Simulation summary

| crystal | symmetry | method | remark | result |
|---|---|---|---|---|
| Cd2Hg2S2SeTe | Amm2 | PET-OMat-S (machine-learned potential) | - | E_f -0.35 eV/atom |
| CuInSnSe4 (copper indium tin selenide) | Imma | MACE-MPA-0 (machine-learned potential) | without LO-TO splitting | highest phonon wavenumber at q = 0 (without LO–TO splitting) 192 cm⁻¹ |
| Hf2SnS2Se4 | P3m1 | GLLB-SC | - | calculated Eg^dir 1.962 eV |
| intermetallic Zr5Tl | P-62m | r²SCAN | - | average DOS within approximately ±0.2 eV of the Fermi level 0.781 states/eV per atom; relative total energy (Cmmm phase taken as zero) 42.72 meV per atom |